Calculated properties

| formula | symmetry | case | functional | remark | ordinary R$_H$ at 295 K (H ∥ a, low-field limit, negative if electron-like) [×10⁻¹⁰ m³/C] | normal Hall coefficient at 295 K in a weak magnetic field parallel to c (negative for n-type conduction) [×10⁻¹⁰ m³/C] | directional mean of the ordinary Hall coefficient for ω$_{cτ}$ ≪ 1 at 295 K (R$_H$ < 0 for electrons) [×10⁻¹⁰ m³/C] |
|---|---|---|---|---|---|---|---|
| BaPt$_5$ | P6/mmm | r2SCAN structure | r²SCAN+SOC + Boltzmann transport with a constant mean free path | the same calculation in r2SCAN missed its lab check; the mean Hall coefficient's sign depends on the scattering that is assumed; may not be converged | -0.677 | 2.56 | 0.402 |